rev-vdW-DF2 gives the barrier-top configuration for F diffusion into stepped Rh(211) (1.4 F atoms/nm², between its most stable site on the surface and that up to 2.15 Å deep) (remark: the saddle leads to a state with a displaced host atom) a height of F above the clean surface's top atoms of -1.89 Å, a distance from F to the nearest Rh of 2.04 Å and a Bader charge of F of -0.64 e.